Within WC, Sn2SiGeO8 [No. 71] (remark: doubtful: it includes the strain energy of another functional's geometry) is found to have an E_mix (ref. SnSiO4 and SnGeO4, both Cmmm) of 2.807 meV per atom.
Within LAK, the (110) surface plane of rock salt MgSe [No. 225] (slab thickness = 9.7 Å) is found to have an IP of 5.10 eV.